DFT results

epsilon-SnAg3 (No. 59), (0 1 0) surface plane, outermost layer a half-occupied layer of Ag, subsurface AgSn
functional: r2SCAN
mean of the two principal surface stresses (tension positive): 0.7 N/m

monoclinic calcium vanadium oxide (CaV4O8) (No. 8), (0 1 0) surface plane, outermost layer CaV4O8, subsurface CaV4O8
functional: r2SCAN
mean of the two principal surface stresses (tension positive): -0.3 N/m

Co3InSnS2 (R-3m), (01-15) surface, ending in half a plane of CoSn over S
functional: r2SCAN
mean of the two principal surface stresses (tension positive): 0.9 N/m

rhombohedral InGeTe2 (No. 166), (0001) surface plane, outermost layer a half-occupied layer of Ge, subsurface Te
functional: r2SCAN+rVV10
mean of the two principal surface stresses (tension positive): 0.3 N/m

hexagonal lanthanum aluminum titanium sulfide (La3AlTiS7) (No. 173), (11-20) surface plane, outermost layer La, subsurface LaS2
functional: r2SCAN
mean of the two principal surface stresses (tension positive): 0.3 N/m

cubic barium bismuth indium oxide (Ba2BiInO6) (No. 225), (1 1 0) surface plane, outermost layer a half-occupied layer of O, subsurface Ba2BiInO2
functional: r2SCAN
mean of the two principal surface stresses (tension positive): 0.1 N/m

Ba4InIr3O12 (C2/m), (20-1) surface, ending in half a plane of In over Ba
functional: r2SCAN
mean of the two principal surface stresses (tension positive): 0.1 N/m

orthorhombic ScCuBaSeS2 (No. 63), (1 3 0) surface plane, outermost layer Cu, subsurface Ba
functional: r2SCAN
mean of the two principal surface stresses (tension positive): 0.9 N/m

orthorhombic ErAsTe (No. 62), (1 0 2) surface plane, outermost layer As, subsurface Te, Te, As and Er
functional: r2SCAN
remark: 4f levels left out
mean of the two principal surface stresses (tension positive): 0.7 N/m

Ti4SiC2 (Cmcm), (130) surface, ending in Si over Ti
functional: r2SCAN
mean of the two principal surface stresses (tension positive): 2.5 N/m

orthorhombic intermetallic Rb3AuPb4 (No. 59), (1 1 0) surface plane, outermost layer a half-occupied layer of Rb, subsurface Rb and Pb
functional: r2SCAN
mean of the two principal surface stresses (tension positive): 0.1 N/m

monoclinic CoGeO3, (0 0 1) surface plane, outermost layer O, subsurface O, O and Ge
functional: r2SCAN+U
mean of the two principal surface stresses (tension positive): 2.0 N/m